DFT results

Crystal  Case  Theory  Remark  Result
gaseous RhOCl⁺  cation of: chlorooxorhodium  ωB97M-V//ωB97X-D3(BJ)  a ground state's spin is unsure  ground-state 2S + 1 value 2
gaseous TaH  -  ωB97M-V//PBE0-D3(BJ)  spin-orbit coupling is treated only roughly; a ground state's spin is unsure  spin multiplicity of the lowest-energy spin state 3
gaseous Hf(NH2)(NMe2)2⁻  anion of: amidobis(dimethylamido)hafnium  ωB97M-V//ωB97X-D3(BJ)  -  ground-state 2S + 1 value 1
gaseous Mo(SiH3)F4  -  ωB97M-V//ωB97X-D3(BJ)  -  2S + 1 of the lowest-energy spin state 2
gaseous W(NtBu)(NMe2)2  name: (tert-butylimido)bis(dimethylamido)tungsten  ωB97M-V//ωB97X-D3(BJ)  -  ground-state 2S + 1 value 1
gaseous Sn(dmae)2  dmae: 2-dimethylaminoethoxo  ωB97M-V//PBE0-D3(BJ)  -  spin multiplicity of the lowest-energy spin state 1
gaseous VI  -  ωB97M-V//PBE0-D3(BJ)  -  spin multiplicity of the lowest-energy spin state 5
gaseous Co(OAc)2  -  ωB97M-V//PBE0-D3(BJ)  -  spin multiplicity of the lowest-energy spin state 4